First-principles data

a-InGaZnO$_{4}$ (cooling rate 270 K/ps), In atom (with a share of the trapped electrons; neighbours O at 2.09, 2.10 and 2.15 Å; nearest metal In at 2.68 Å; 1.49 Å from the defect) at an O vacancy (charge 0; the missing O was bonded to 3 In and 1 Ga; nearest metals In at 1.5 Å, In at 2.1 Å, In at 2.4 Å, Ga at 2.8 Å and In at 3.7 Å)
functional: r2SCAN ΔSCF
remark: not checked against measurements; a learned potential made the glass
core-level In 3d binding-energy shift (relative to its element's mean in the defect-free film): 0.26 eV

amorphous In2O3, In atom (neighbours O at 2.04, 2.14, 2.18, 2.19 and 2.20 Å; nearest metal In at 3.23 Å; 2.89 Å from the defect) at interstitial H (charge +1; as a hydroxyl; nearest metals In at 2.5 Å, In at 2.5 Å, In at 2.7 Å, In at 2.8 Å and In at 2.9 Å)
functional: LAK ΔSCF on r2SCAN geometries
remark: not checked against measurements; a learned potential made the glass; without the cell's charged background, about 0.2 eV higher per unit of positive charge
core-level In 3d binding-energy shift (relative to its element's mean in the defect-free film): 0.58 eV

amorphous phase of In-Ga-Zn-O with 2:1:1 cation stoichiometry, In atom (neighbours O at 2.05, 2.10, 2.10, 2.14 and 2.26 Å; nearest metal In at 3.07 Å; 2.22 Å from the defect) at an O vacancy (charge +2; the missing O was bonded to 3 In and 1 Zn; nearest metals In at 2.2 Å, In at 2.2 Å, In at 2.4 Å, Zn at 2.9 Å and In at 3.6 Å)
functional: r2SCAN ΔSCF
remark: not checked against measurements; a learned potential made the glass; includes a lasting rearrangement of the glass; without the cell's charged background, about 0.2 eV higher per unit of positive charge
core-level In 3d binding-energy shift (relative to its element's mean in the defect-free film): 0.45 eV

amorphous phase of In-Ga-Zn-O with 1:1:2 cation stoichiometry, In atom (with a share of the trapped electrons; neighbours O at 2.17, 2.19, 2.23 and 2.28 Å; nearest metal Zn at 2.66 Å; 1.89 Å from the defect) at an O vacancy (charge 0; the missing O was bonded to 1 In, 1 Ga and 2 Zn; nearest metals Zn at 1.6 Å, In at 1.9 Å, Zn at 2.3 Å, Ga at 2.5 Å and Zn at 3.2 Å)
functional: LAK ΔSCF on r2SCAN geometries
remark: not checked against measurements; a learned potential made the glass; it may ionize in a larger cell; includes a lasting rearrangement of the glass
core-level In 3d binding-energy shift (relative to its element's mean in the defect-free film): -0.58 eV

a-InZnO (In:Zn = 1:1), In atom (neighbours O at 2.11, 2.16, 2.20, 2.27 and 2.36 Å; H at 1.96 Å; nearest metal Zn at 3.38 Å; 1.96 Å from the defect) at an O vacancy holding two H (charge +2; as one H on metal and a hydroxyl; the missing O was bonded to 4 In; nearest metals In at 2.0 Å, In at 2.1 Å, In at 2.4 Å, In at 2.6 Å and In at 3.5 Å)
functional: LAK ΔSCF on r2SCAN geometries
remark: not checked against measurements; a learned potential made the glass; without the cell's charged background, about 0.2 eV higher per unit of positive charge
core-level In 3d binding-energy shift (relative to its element's mean in the defect-free film): 0.01 eV